Calculated properties

Compound & Symmetry & System & Functional & Remark & Result \\
\hline
an isolated pair of neutral Ne and In atoms & - & lowest electronic state found, relative to the separate atoms & scalar-relativistic CCSD(T) & not checked against measurements & pair potential V(r) at r = 0.2 Å 9003.2 eV; pair potential V(r) at r = 0.25 Å 5537.8 eV; pair potential V(r) at r = 0.3 Å 3639.2 eV; pair potential V(r) at r = 0.35 Å 2533.6 eV; pair potential V(r) at r = 0.4 Å 1825.7 eV; pair potential V(r) at r = 0.45 Å 1327.0 eV \\
H-transfer step from adsorbed CH3C(CH2)(CH3)NH2 to the Cu(111) surface, CH3C(CH2)(CH3)NH2* → CH3C(CH)(CH3)NH2* + H* & - & - & harmonic transition-state theory on RPBE//rev-vdW-DF2 & - & base-10 logarithm of the forward reaction rate constant in s⁻¹ at 200 °C 0.4; base-10 logarithm of the forward reaction rate constant in s⁻¹ at 300 °C 2.6; base-10 logarithm of the forward reaction rate constant in s⁻¹ at 400 °C 4.1; lg(k_rev/s⁻¹) at 300 °C, site-normalised, unit coverages 8.4 \\
reaction Mo(CH2CHCH2)Cp(CO)2(g) + 3/2 (CH3)2NNH2(g) → Mo(s) + 13/6 CH3CHCH2(g) + 3/2 CH3NCH2(g) + 3/2 HCN(g) + 2 CO(g) & - & - & optB88-vdW//rev-vdW-DF2 & this method missed its lab check, putting depositions too far uphill & E_elec(products) − E_elec(reactants) 3.27 eV; reaction Gibbs energy at 200 °C with all gaseous species at partial pressures of 1 bar -0.97 eV; reaction Gibbs energy at 300 °C with all gaseous species at partial pressures of 1 bar -1.77 eV; reaction Gibbs energy at 400 °C with all gaseous species at partial pressures of 1 bar -2.55 eV \\
Ca2Pt2Ge & C2/c, no. 15 & r2SCAN-relaxed structure, b < c < a & r²SCAN & - & ρλ product (constant mean free path, from the direction-averaged conductivity) 19.5 ×10⁻¹⁶ Ω m² \\
clean Si0.75Ge0.25(001)-2×1, strained to the lattice of Si (−1.0%) & - & reaction GeH4(g) → GeH3* + H* (dissociative adsorption) at the two atoms of one dimer (bare Si and bare Si), 2.36 nm² cell & transition-state theory on rev-vdW-DF2//r2SCAN+rVV10 & r2SCAN+rVV10 missed its lab check on barriers; one random arrangement of the alloy & log10 k (s⁻¹) for barrier crossing from the adsorbed state, 800 °C 10.4 \\
cyclo[C(CH(CH3)2)CH2CH2CH(CH3)CHCH]_ad → cyclo[C(CH(CH3)2)CH2CH2C(CH3)CHCH]_ad + H_ad on the (10-11) surface of Ru & - & - & rev-vdW-DF2 & - & d(C–H) at the transition state for the bond being cleaved 1.55 angstrom; absolute value of the transition-state imaginary frequency, frozen slab 826 cm^-1; transition-state net Bader charge of the adsorbate -0.37 e; zero-point energy correction to the forward activation energy -0.11 eV \\
a-Ta2O5 with a surface OH coverage of 4.7 per nm² & - & MoO2Cl2 adsorbed on a full inhibitor layer of trimethoxy(propyl)silane (bound by Si(nPr)(OMe)3 + H* → SiC5H13O2* + CH4O; 1.6 per nm²), 1.27 nm² periodic slab, gas held at 10 Pa & transition-state theory on optB88-vdW//r2SCAN+rVV10 & not checked against measurements; one patch of a glass that a learned potential made; the slab has a lower form; with estimated vibrations & common logarithm of the fraction of sites occupied by the intact molecule at equilibrium at 400 °C, disregarding reactions -6.7 \\
the gas-phase reaction Ge(NEt2)4 + NH3 → Ge(NH2)(NEt2)3 + HNEt2 & - & - & r2SCAN-D4//PBE0-D3(BJ) & not checked against measurements & reaction enthalpy at 298 K -4.8 kJ/mol \\